When plasma-free ALD of iridium on the (211) face of iridium (first pulse Ir(MeCp)(1,5-cyclooctadiene), second pulse O3) (doses: 10 Pa for 2 s then 100 Pa for 10 s, with 5 s purges, cod: 1,5-cyclooctadiene) is calculated with a mean-field microkinetic model on optB88-vdW//rev-vdW-DF2 (worse than guessing on published processes) (remark: this model missed its lab check; every site acts as a step edge in the model; the precursor already loosens a ligand as it lands; the model has no sink for the precursor's carbon, so any that stays limits growth; saturation is unsure, as dense layers rebuild the surface; self-limited growth), the net Ir GPC at 300 °C is 1.7 atoms/nm².
We ran a mean-field microkinetic model on r²SCAN+rVV10//rev-vdW-DF2 (worse than guessing on published processes) on thermal ALD of IrSi on Si-terminated IrSi(011) (axes b < a < c) from IrCl3, then SiH2Cl2 (doses: 10 Pa for 2 s then 100 Pa for 10 s, with 5 s purges) (remark: this model missed its lab check; growth from the precursor alone may be false; some by-products' volatility is assumed; saturation is unsure, as dense layers rebuild the surface; unlimited, CVD-like growth from an endless supply of gas, off the film's composition) and found that its net Ir GPC at 300 °C is 35 atoms/nm², its net Si GPC at 300 °C is 0.00 atoms/nm², its net Ir GPC at 400 °C is 1300 atoms/nm² and its net Si GPC at 400 °C is 59 atoms/nm².